Computed values

Crystal  Symmetry  Theory  Result
tetragonal V$_2$Ni  P4$_2$/mnm, No. 136  r2SCAN  saturation magnetization 0.11 T; spin polarisation at the Fermi level -2 %
Bi2CuIrO6  P-1  r2SCAN+U  saturation magnetization 0.008 T; spin polarisation at the Fermi level -2 %
Sc5HfCo6  Cmmm  r2SCAN  saturation magnetization 0.12 T; spin polarisation at the Fermi level 33 %
Mn2O3  Pbca  r2SCAN+U  saturation magnetization 1.76 T
Ti3NbAl2  P-3m1  r2SCAN  saturation magnetization 0.013 T; spin polarisation at the Fermi level -9 %
Cu2AuF8  C2/m  r2SCAN+rVV10  saturation magnetization 0.081 T
Pa2AsN2  P-3m1  r2SCAN  saturation magnetization 0.12 T; spin polarisation at the Fermi level 48 %
tetragonal SrCa$_2$MgPd  P4/mmm, No. 123  r2SCAN  saturation magnetization 0.030 T; spin polarisation at the Fermi level -12 %
monoclinic Ni$_2$RhIr$_3$  C2/c, No. 15  r2SCAN  saturation magnetization 0.086 T; spin polarisation at the Fermi level -7 %
orthorhombic Pd$_{13}$Ag$_3$  Amm2, No. 38  r2SCAN  saturation magnetization 0.16 T; spin polarisation at the Fermi level -47 %
monoclinic Rb$_2$MnMoN$_4$  C2, No. 5  r2SCAN  saturation magnetization 0.081 T; spin polarisation at the Fermi level 78 %
cubic VCoRuSn  F-43m, No. 216  r2SCAN  saturation magnetization 0.41 T; spin polarisation at the Fermi level 78 %
orthorhombic YbIrO$_3$  Cmcm, No. 63  r2SCAN  saturation magnetization 0.21 T; spin polarisation at the Fermi level -93 %
monoclinic Co$_2$Pd$_5$Pt$_5$  C2/m, No. 12  r2SCAN  saturation magnetization 0.50 T; spin polarisation at the Fermi level -32 %
monoclinic Ba$_2$CaTaO$_6$  C2/m, No. 12  r2SCAN  saturation magnetization 0.076 T; spin polarisation at the Fermi level -100 %
BaSr7Fe8O24  Pm-3m  r2SCAN+U  saturation magnetization 0.81 T; spin polarisation at the Fermi level 93 %
tetragonal La$_5$Al$_3$  I4/mcm, No. 140  r2SCAN  saturation magnetization 0.017 T; spin polarisation at the Fermi level -2 %
tetragonal RbNa$_2$Np$_2$O$_7$  I4/mmm, No. 139  r2SCAN  saturation magnetization 0.064 T
Cs2KRuCl6  Fm-3m  r2SCAN+rVV10  saturation magnetization 0.039 T
tetragonal LaNiIrGe$_2$  I-4m2, No. 119  r2SCAN  saturation magnetization 0.10 T; spin polarisation at the Fermi level 17 %
monoclinic SrEu(OH)$_2$I$_2$  Cm, No. 8  r2SCAN  saturation magnetization 0.43 T
trigonal CaCrNpO$_6$  P-31c, No. 163  r2SCAN+U  saturation magnetization 0.29 T
tetragonal MnNi$_5$P  P4/mmm, No. 123  r2SCAN  saturation magnetization 0.66 T; spin polarisation at the Fermi level 14 %
cubic ordered TiTa$_{0.5}$Nb$_{0.5}$  F-43m, No. 216  r2SCAN  saturation magnetization 0.30 T; spin polarisation at the Fermi level 29 %
Ba3Sr3Ag2Au  P-62m  r2SCAN  saturation magnetization 0.040 T; spin polarisation at the Fermi level -10 %
Na3Tl3RuO8  C2/m  r2SCAN  saturation magnetization 0.11 T; spin polarisation at the Fermi level -100 %
monoclinic Fe$_2$P$_3$Se  Pm, No. 6  r2SCAN  saturation magnetization 0.035 T; spin polarisation at the Fermi level 0.0 %
tetragonal HfTi$_2$Pd$_2$  I4/mmm, No. 139  r2SCAN  saturation magnetization 0.041 T; spin polarisation at the Fermi level -7 %
tetragonal MnPdPt$_2$  P4/mmm, No. 123  r2SCAN  saturation magnetization 0.93 T; spin polarisation at the Fermi level 1 %
YbNbO4  C2/c  r2SCAN  saturation magnetization 0.16 T
tetragonal Ni$_{15}$CuGe$_4$  P4/mmm, No. 123  r2SCAN  saturation magnetization 0.18 T; spin polarisation at the Fermi level -69 %
Ba8Au3Zn  R-3m  r2SCAN+rVV10  saturation magnetization 0.012 T; spin polarisation at the Fermi level 1 %